Calculated properties

| Crystal | Space group | Case | Method | Remark | Result |
|---|---|---|---|---|---|
| diamond cubic Si | - | nitrogen–vacancy pair, charge 0, spin 1/2, about Cs symmetry, nucleus: Si with 3 Si at 2.36 to 2.48 Å, 3.65 Å from the atom with the most spin, mean of 2 alike | r2SCAN on HSE06 geometries | - | Voronoi atomic spin population ρ 0.029 electrons |
| diamond-cubic Ge | Fd-3m | vacancy of Ge, at the measured lattice, charge -3, spin 1/2, about C1 symmetry, nucleus: Ge with 4 Ge at 2.46 to 2.53 Å, 2.53 Å from the atom with the most spin | DD-PBE0 on HSE06 geometries | probably depends on the cell's size; sensitive to the k-mesh | Voronoi atomic spin population ρ 0.053 electrons |
| β-Si3N4 | P63/m | Sn on Si's site, charge -1, spin 1/2, about Cs symmetry, nucleus: Si with 4 N at 1.68 to 1.76 Å, 3.07 Å from the atom with the most spin, mean of 2 alike | HSE | this charge is never the stable one | Voronoi atomic spin population ρ 0.003 electrons; spin-up minus spin-down s occupation in the atom's PAW sphere -0.001 electrons; spin-up minus spin-down p occupation in the atom's PAW sphere -0.001 electrons |
| monoclinic HfO$_{2}$ | P2$_{1}$/c, monoclinic | indium-on-hafnium substitution complexed with an oxygen vacancy, charge -2, spin 1/2, on the O site with 3 Hf at a mean 2.08 Å, about C1 symmetry, nucleus: In with 3 O at 2.17 to 2.36 Å, part of the defect, 3.06 Å from the atom with the most spin | DD-PBE0 on HSE06 geometries | - | Voronoi atomic spin population ρ 0.049 electrons |
| 4H-SiC | P63mc | B on Si's site next to O on C's site, 4H polytype, charge 0, spin 1/2, on the hexagonal site of C and the quasi-cubic site of Si, about Cs symmetry, nucleus: Si with 4 C at 1.88 to 1.92 Å, 2.63 Å from the atom with the most spin | r2SCAN on HSE06 geometries | - | Voronoi atomic spin population ρ 0.044 electrons |
| α-quartz SiO$_{2}$ | - | phosphorus-on-silicon substitution, charge 0, spin 1/2, about C2 symmetry, nucleus: Si with 4 O at 1.61 Å, 4.63 Å from the atom with the most spin | DD-PBE0 on HSE06 geometries | this charge is never the stable one | Voronoi atomic spin population ρ 0.000 electrons |
| rutile TiO2 | P42/mnm | Al on Ti's site, charge +1, spin 1, about Cs symmetry, nucleus: Al with 6 O at 1.87 to 1.95 Å, part of the defect, 1.95 Å from the atom with the most spin | DD-PBE0 on HSE06 geometries | - | Voronoi atomic spin population ρ -0.012 electrons |
| cubic C | Fd-3m, cubic | substitutional arsenic atom, charge 0, spin 1/2, about C3v symmetry, nucleus: C with 4 C at 1.54 Å, 6.13 Å from the atom with the most spin | r2SCAN on HSE06 geometries | the cell is far too small for this state | Voronoi atomic spin population ρ 0.005 electrons |
| hafnon (HfSiO$_{4}$) | - | nitrogen-on-oxygen substitution complexed with an oxygen vacancy, charge +2, spin 1/2, about Cs symmetry, nucleus: Hf with 6 O at 2.00 to 2.21 Å and 1 N at 2.26 Å, 2.26 Å from the atom with the most spin | r2SCAN on HSE06 geometries | - | Voronoi atomic spin population ρ -0.014 electrons |
| zinc-blende GaAs | F-43m | Ga on As's site, charge -1, spin 1/2, about C3v symmetry, nucleus: Ga with 4 As at 2.46 Å, 6.23 Å from the atom with the most spin, mean of 3 alike | HSE | - | Voronoi atomic spin population ρ 0.018 electrons; spin-up minus spin-down s occupation in the atom's PAW sphere 0.003 electrons; spin-up minus spin-down p occupation in the atom's PAW sphere 0.012 electrons; integrated d spin density inside the atomic PAW sphere 0.003 electrons |
| zincblende SiGe | - | phosphorus-on-germanium substitution complexed with a silicon vacancy, an ordered alloy, charge 0, spin 1/2, about Cs symmetry, nucleus: Si with 4 Ge at 2.40 to 2.41 Å, 6.1 Å from the atom with the most spin, mean of 2 alike | PBEsol on HSE06 geometries | - | Voronoi atomic spin population ρ 0.019 electrons |
| monoclinic InGaZnO$_{4}$ | P2/m, monoclinic | zinc-on-gallium antisite, Ga and Zn ordered in rows, charge +1, spin 1, about Cs symmetry, nucleus: Zn with 4 O at 1.94 to 1.99 Å, 2.47 Å from the atom with the most spin, mean of 2 alike | r2SCAN on HSE06 geometries | a mean over unlike nuclei or directions | Voronoi atomic spin population ρ 0.038 electrons |